Computed values

In [R-3m], (10-10) surface, film 9.3 angstroms in thickness
functional: PBE
density of states within about 0.2 eV of the Fermi level: 0.466 states/eV per atom

fcc Al, (110) surface, film 8.5 angstroms in thickness
functional: r²SCAN
remark: doubtful
density of states within about 0.2 eV of the Fermi level: 0.514 states/eV per atom

Hf₂ZrCN [R3m]
functional: r²SCAN
density of states within about 0.2 eV of the Fermi level: 0.677 states/eV per atom

VGe₂ [P6₂22], (0001) surface, film 4.4 angstroms in thickness
functional: LDA
density of states within about 0.2 eV of the Fermi level: 0.974 states/eV per atom

YRuBi [F-43m], (110) surface, film 11.8 angstroms in thickness
functional: PBE
density of states within about 0.2 eV of the Fermi level: 1.209 states/eV per atom

FeNiB₂ [Pmc2₁], (010) surface, film 3.9 angstroms in thickness
functional: PBE
remark: doubtful
density of states within about 0.2 eV of the Fermi level: 1.112 states/eV per atom

FeCoNi, thin film exposing the (001) face, about 12 Å thick, orientation given in the ordered crystal's axes, with palladium in place of the outermost iron
functional: PBE
density of states within about 0.2 eV of the Fermi level: 1.065 states/eV per atom
spin polarisation near the Fermi level: -71.29 %
largest spin moment on one atom: 2.759 μB

Ni6AuCu2Sn3 [P-3m1], (10-10) surface, 3.6 Å film
functional: r2SCAN+rVV10
density of states within about 0.2 eV of the Fermi level: 0.605 states/eV per atom

LiMg₂ [P-3m1], (10-10) surface, film 5.5 angstroms in thickness
functional: PBEsol
density of states within about 0.2 eV of the Fermi level: 0.555 states/eV per atom

δ-TiH₂ [Fm-3m]
functional: r²SCAN
density of states within about 0.2 eV of the Fermi level: 0.559 states/eV per atom
mean Fermi velocity: 1.962 10⁵ m/s

C54 TiSi₂, (100) surface, film 4.8 angstroms in thickness
functional: PBE
density of states within about 0.2 eV of the Fermi level: 0.631 states/eV per atom

PtSeTe [P3m1], two-dimensional crystal, 5-layer slab
functional: PBEsol
density of states within about 0.2 eV of the Fermi level: 0.321 states/eV per atom